HSE06 run on rutile GeO2 [P42/mnm], Hg-on-Ge substitution (Hg_Ge), lowest-energy structure taken separately for each charge (remark: the supercell may bias an open shell's anisotropy; it may have changed its form; not checked against measurements) finished: Fermi level above E_V at which the stable charge state changes between -1 and -2, with -2% biaxial strain in the (001) plane = 2.673 eV